Simulation summary

compound, system, theory, remark, "core-level Cu 2p3/2 binding energy (from the Fermi level, calibrated to one measured line) [eV]", core-level Cu 2p3/2 binding-energy shift (relative to the substrate's own line) [eV]
bare Cu(111) surface, "surface Cu atom (bonded to 9 Cu, and to C of the adsorbate; 0.2 Å above the adsorbate-free surface's top heavy atom; one of 2 alike) beside the adsorbed product of the step Mo(CO)6 → Mo(CO)5* + CO*, θ = 1.14 nm⁻²", PBEsol ΔSCF on r2SCAN+rVV10 geometries, "its lab check passed, but had no case like this; the product may have lower forms", 932.64, -0.17